## ZrHf3Se4H8 (space group R3m)
hybrid DFT (HSE06) results
ρ: 8.236 g/cc
average nearest-neighbor distance: 2.165 Å
lattice parameter a: 6.956 Å
lattice parameter c: 13.72 Å
average distance between Hf and its 6 nearest neighbours: 2.086 Å
average distance between Zr and its 6 nearest neighbours: 2.097 Å

## SnTi2N (space group P6_3/mmc)
DFT (r2SCAN) results
density of states N(E) averaged over approximately EF ± 0.4 eV: 0.632 states/eV per atom

## BaCaSb (space group P4/nmm), (100) surface, 4.9 Å film
DFT (r2SCAN) results
workfunction: 2.43 eV

## Mo2C (space group P-31m), Si substituting for C (site 1 of 2), 1 in 9
HISS results
density of states N(E) averaged over approximately EF ± 0.4 eV: 0.412 states/eV per atom

## CrMn3S6 (space group R-3), Ti substituting for Mn (site 2 of 2), 1 in 9
DFT (r2SCAN) results
lattice parameter a: 6.076 Å
lattice parameter c: 16.70 Å
mean distance between the dopant and its 6 nearest neighbours: 2.435 Å
ΔV_atom/V_atom: 0.990 %

## C40 TaSi2, gold-for-tantalum substitution, 11.1% Au
r²SCAN+SOC results
density of states N(E) averaged over approximately EF ± 0.4 eV: 0.285 states/eV per atom

## VHf3S4Se4 (space group Pm)
r²SCAN+D3(BJ) results
E_form: -1.50 eV/atom

## SmKF4 (space group Pnma), (001) face, 15.3 Å film
DFT (r2SCAN) results
net magnetization: 0.83 Bohr magnetons per atom

## CdAt2 (space group R-3m), sheet, 3 layers
LAK results
IP: 5.89 eV

## Co4Ir8MoTa3 (space group Cm)
MACE-MPA-0 (machine-learned potential) results
E_form: -0.42 eV/atom

## FeMnBaAs2 (space group I-4m2)
PET-OMat-S (machine-learned potential) results
remark: doubtful: it relaxed to a cell whose proportions differ from the given one's by over 8%
bulk modulus B: 51 GPa

## Na3LiAu4Br8 (space group R-3m)
DFT (r2SCAN) results
cell volume per atom: 30.8 Å^3/atom

## Ni3PdN (space group Cm)
optPBE-vdW results
remark: doubtful: the average over energy may be far from the value at the Fermi level itself, and can even change the other way
density of states N(E) averaged over approximately EF ± 0.4 eV: 1.030 states/eV per atom

## Ti5NbC6 (space group P2/m)
DFT (PBEsol) results
density of states N(E) averaged over approximately EF ± 0.4 eV: 0.224 states/eV per atom

## V3Co7 (space group C2/m), (100) surface, 6.2 Å film
DFT (r2SCAN) results
remark: doubtful
calculated bandgap energy: 0.00 eV

## CoRb2F4 (space group I4/mmm), (001) face, 20.5 Å film
DFT (r2SCAN) results
workfunction: 2.32 eV

## Hg3Se2Te (space group Cc), arsenic-for-tellurium substitution, 1 in 6
PET-MAD-S 1.6 (machine-learned potential) results
energy of substitution: 0.90 eV

## TaIrRh (space group P63/mmc), (10-10) surface, 11.4 Å film
rMS-RPBEl results
workfunction: 3.78 eV

## Sn2MgAs2 (space group R-3m)
MACE-MPA-0 (machine-learned potential) results
min. optical phonon freq. at Γ (imag. as negative): 46.73 1/cm

## FeMnS3 (space group P2_1/m)
DFT (PBEsol) results
net magnetization: 0.66 Bohr magnetons per atom

## TiHf2Ge2 (space group P4/mbm), neutral interstitial nitrogen atom, 30-atom cell, from the pure elements
vdW-DF3-opt1 results
remark: doubtful: it includes the strain energy of another functional's geometry
formation enthalpy: -3.57 eV

## Zr2BrCl5 (space group Amm2), tellurium-for-bromine substitution, 1 in 4
vdW-DF-cx results
remark: doubtful: it includes the strain energy of another functional's geometry
energy of substitution: 1.28 eV

## SnPd5, film with its surfaces parallel to the (110) planes, about 9 Å thick ({111} on the underlying cubic axes), with Cu for the outermost Pd
HSEsol results
calculated bandgap energy: 0.00 eV

## Mg2Au2Ag (space group P4/mbm)
DFT (r2SCAN) results
lattice parameter a: 7.517 Å
lattice parameter c: 3.259 Å
ρ: 9.927 g/cc
average nearest-neighbor distance: 2.737 Å
minimum atomic pair distance r_min: 2.691 Å